Calculations on an Ir dopant on an Au site in beta-Ti3Au in Pm-3n (1 in 8) with r2SCAN+rVV10 yield a substitution energy of -0.89 eV.
Calculations on Sn substituting for Ge (next to 6 Ni and 3 Pd) in PdNiGe in P31m (1 in 9) with MS1 (remark: doubtful: it includes the strain energy of another functional's geometry) yield a substitution energy of 1.05 eV.
With DFT (r2SCAN), we obtain for Ge substituting for Nb in KNaLaNbO5 in P4/nmm (1 in 4) a substitution energy of 6.28 eV.
Calculations on Al substituting for Zn in MgSc2Zn in P4mm (1 in 8) with OFR2 (remark: doubtful: it includes the strain energy of another functional's geometry) yield a substitution energy of -0.10 eV.
With DFT (r2SCAN), we obtain for Ba substituting for K in KGeTe3 in P-1 (1 in 6) a substitution energy of -1.39 eV.
With PET-OMAD-S (machine-learned potential), we obtain for a S dopant on an As site in In4PAsSb2 in Amm2 (1 in 4) a substitution energy of -0.55 eV.
With hybrid DFT (HSE06), we obtain for a Rb dopant on a Ba site (site 1 of 2) in 6H-BaRuO3 in P6_3/mmc (1 in 6) a substitution energy of 3.85 eV.
Calculations on Nb substituting for Sc in YScPt2 in Fm-3m (1 in 8) with hybrid DFT (HSE06) (remark: doubtful: it includes the strain energy of another functional's geometry) yield a substitution energy of 2.36 eV.